First-principles data

r2SCAN meta-GGA run on Mg2Sn3O8 (#186) finished: maximum phonon wavenumber = 683 cm-1, maximum longitudinal phonon frequency at the Gamma point = 683 cm-1, average phonon frequency = 379 cm-1, Debye temperature from the mean phonon frequency = 728 K, largest phonon DOS gap = 17 cm-1, vibrational energy at 0 K = 70.5 meV atom⁻¹
r2SCAN meta-GGA run on monoclinic LiYO2 finished: maximum phonon wavenumber = 712 cm-1, maximum longitudinal phonon frequency at the Gamma point = 712 cm-1, average phonon frequency = 345 cm-1, Debye temperature from the mean phonon frequency = 661 K, largest phonon DOS gap = 0 cm-1, vibrational energy at 0 K = 64.1 meV atom⁻¹
r2SCAN meta-GGA run on Ba3YPd2O9 (#194) (remark: may be too low, without LO-TO splitting) finished: maximum phonon wavenumber = 762 cm-1
r2SCAN meta-GGA run on Ca3N2 (#12) finished: maximum phonon wavenumber = 578 cm-1, maximum longitudinal phonon frequency at the Gamma point = 578 cm-1, average phonon frequency = 264 cm-1, Debye temperature from the mean phonon frequency = 507 K, largest phonon DOS gap = 0 cm-1, vibrational energy at 0 K = 49.2 meV atom⁻¹
r2SCAN+U run on NiSnO3 (R3c) finished: maximum phonon wavenumber = 691 cm-1, average phonon frequency = 365 cm-1, Debye temperature from the mean phonon frequency = 699 K, largest phonon DOS gap = 26 cm-1, vibrational energy at 0 K = 67.8 meV atom⁻¹, isochoric specific heat capacity (298 K) = 0.421 J/g·K
r2SCAN+rVV10 run on SrGaAlSe4 (#125) finished: maximum phonon wavenumber = 419 cm-1, maximum longitudinal phonon frequency at the Gamma point = 419 cm-1, average phonon frequency = 167 cm-1, Debye temperature from the mean phonon frequency = 321 K, largest phonon DOS gap = 67 cm-1, vibrational energy at 0 K = 31.1 meV atom⁻¹
r2SCAN meta-GGA run on BaGa2SiO6 (#15) finished: maximum phonon wavenumber = 1092 cm-1, maximum longitudinal phonon frequency at the Gamma point = 1092 cm-1, average phonon frequency = 401 cm-1, Debye temperature from the mean phonon frequency = 769 K, largest phonon DOS gap = 165 cm-1, vibrational energy at 0 K = 74.6 meV atom⁻¹
r2SCAN+U run on CaMnO2 (#59) finished: maximum phonon wavenumber = 555 cm-1, maximum longitudinal phonon frequency at the Gamma point = 555 cm-1, average phonon frequency = 281 cm-1, Debye temperature from the mean phonon frequency = 539 K, largest phonon DOS gap = 0 cm-1, vibrational energy at 0 K = 52.2 meV atom⁻¹
r2SCAN meta-GGA run on CsBe4(BO3)3 (#62) finished: maximum phonon wavenumber = 1499 cm-1, maximum longitudinal phonon frequency at the Gamma point = 1499 cm-1, average phonon frequency = 622 cm-1, Debye temperature from the mean phonon frequency = 1192 K, largest phonon DOS gap = 126 cm-1, vibrational energy at 0 K = 115.6 meV atom⁻¹
r2SCAN+U+rVV10 run on VBr3 (#2) finished: maximum phonon wavenumber = 316 cm-1, maximum longitudinal phonon frequency at the Gamma point = 315 cm-1, average phonon frequency = 145 cm-1, Debye temperature from the mean phonon frequency = 278 K, largest phonon DOS gap = 31 cm-1, vibrational energy at 0 K = 27.0 meV atom⁻¹
r2SCAN meta-GGA run on YNi2Ge2 (I4/mmm) finished: maximum phonon wavenumber = 265 cm-1, average phonon frequency = 169 cm-1, Debye temperature from the mean phonon frequency = 324 K, largest phonon DOS gap = 0 cm-1, vibrational energy at 0 K = 31.4 meV atom⁻¹, isochoric specific heat capacity (298 K) = 0.333 J/g·K
r2SCAN meta-GGA run on Ba3Ge6O9N4 (P3) finished: maximum phonon wavenumber = 892 cm-1, maximum longitudinal phonon frequency at the Gamma point = 892 cm-1, average phonon frequency = 377 cm-1, Debye temperature from the mean phonon frequency = 723 K, largest phonon DOS gap = 169 cm-1, vibrational energy at 0 K = 70.1 meV atom⁻¹
r2SCAN+rVV10 run on Dy4Te3S4 (C2/m) finished: maximum phonon wavenumber = 333 cm-1
r2SCAN meta-GGA run on Gd3AlVS7 (#173) finished: maximum phonon wavenumber = 491 cm-1, maximum longitudinal phonon frequency at the Gamma point = 490 cm-1, average phonon frequency = 214 cm-1, Debye temperature from the mean phonon frequency = 411 K, largest phonon DOS gap = 70 cm-1, vibrational energy at 0 K = 39.9 meV atom⁻¹
r2SCAN+rVV10 run on C7H7KO6S (#2) finished: maximum phonon wavenumber = 3642 cm-1, maximum longitudinal phonon frequency at the Gamma point = 3641 cm-1, average phonon frequency = 975 cm-1, Debye temperature from the mean phonon frequency = 1871 K, largest phonon DOS gap = 1213 cm-1, vibrational energy at 0 K = 181.4 meV atom⁻¹
r2SCAN meta-GGA run on BaScSe2F (#123) finished: maximum phonon wavenumber = 456 cm-1, maximum longitudinal phonon frequency at the Gamma point = 438 cm-1, average phonon frequency = 159 cm-1, Debye temperature from the mean phonon frequency = 304 K, largest phonon DOS gap = 24 cm-1, vibrational energy at 0 K = 29.5 meV atom⁻¹